Within rev-vdW-DF2, RhF₆(a) → RhF₅(a) + F(a) on the Rh(111) surface with a preadsorbed silicon density of 9.9 atoms/nm² (1.01 nm² cell) (remark: this method missed its lab check on clean surfaces' barriers; further bonds break past the saddle) is found to have a transition-state energy referenced to the vapour-phase reactant of -7.34 eV and a ΔΔE_TS (covered − clean, each vs. gas phase) of -3.57 eV. Within optB88-vdW//rev-vdW-DF2, the reaction Ru(cymene)(chd)* → Ru(cymene)* + chd* on Ru(0001) precovered with 5.0 O per nm² (1.59 nm² cell, chd: 1,3-cyclohexadiene, cymene: p-cymene) (remark: the same calculation in rev-vdW-DF2 missed its lab check on clean surfaces' barriers; the barrier may be too high, as the path starts above the reactants' lowest state; the path may rise further; any barrier to entering the layer is left out; only an estimate, as no saddle converged) is found to have a transition-state energy referenced to the vapour-phase reactant of -0.11 eV.